Computed values

Formula & Space group & Functional & Calculated band gap [eV] \\
\hline
La$_{2}$SbF$_{2}$Cl & P4mm, no. 99 & LDA & 0.0 \\